First-principles data

isolated slab with 6 metal-atom layers built from bulk ferroelectric Pca21 Hf0.5Zr0.5O2 in the (111) orientation, polar axis c, Hf and Zr in alternate planes, with 1 × (OH⁻ added on the positive face and H⁺ added on the negative face) per 45 Å² cell by r2SCAN+rVV10 (remark: not checked against measurements) → surface stress component parallel to the 7.14 Å lattice vector (positive = tensile) 5.43 N/m, surface stress perpendicular to the 7.14 Å cell edge (tensile positive) 3.00 N/m, unsigned shear surface stress along the cell's 7.14 Å side 0.14 N/m